Simulation summary

4H-carborundum, Cl(C)-Ti(Si) associate, 4H, Q = +1, total spin S = 1, k-site C and k-site Si, approximate Cs site symmetry by r²SCAN on HSE06 geometries (remark: the ground state is unsure) => total carbon spin population 0.37 electrons, total chlorine spin population 0.06 electrons, total silicon spin population 0.88 electrons, total titanium spin population 0.70 electrons